Computed values

[DFT (PBEsol)] InB2P3 (100) [Imm2, no. 44], 3.4 Å thin film: electron affinity = 4.02 eV
[PBE+D3(BJ)] Cd2SnO4 (cadmium stannate) [Pbam, no. 55], (010) surface, 10.0 Å thin film: electron affinity = 5.16 eV